Formula, System, Functional, Remark, "Shortest Si-Mo distance (adsorbate Si, surface Mo) [Å]", "Shortest H-Mo distance (adsorbate H, surface Mo) [Å]", Longest Si-H bond length in the adsorbate [Å], Length of the Si–Si bond in the adsorbed state [Å]
SiH3SiH2 on F-precovered Mo(321) (10.8 F/nm²), surface cell area 1.11 nm², rev-vdW-DF2, an adsorbed state may be short-lived, 2.58, 1.84, 1.72, 2.38